DFT results

HSE06 hybrid DFT predicts that the Ti2Pt2In(100) surface (P4/mbm) (d_slab = 11.0 Å) has a density of states within about 0.2 eV of the Fermi energy of 0.578 states/eV per atom.
mBEEF gives MoPtNi2 (I4/mmm) a density of states within about 0.2 eV of the Fermi energy of 0.737 states/eV per atom and an average Fermi velocity of 3.639 10⁵ m/s.
DFT (PBEsol) gives the Sc2Fe3Cu(10-10) surface (P63/mmc) (d_slab = 8.3 Å) a density of states within about 0.2 eV of the Fermi energy of 1.021 states/eV per atom, a spin polarization around the Fermi energy of -28.22 % and a largest atomic spin magnetic moment of 2.104 μB.
HSE06 hybrid DFT gives the (100) surface of Ta3Mo (C2/m) (13.8 Å film) a density of states within about 0.2 eV of the Fermi energy of 0.870 states/eV per atom.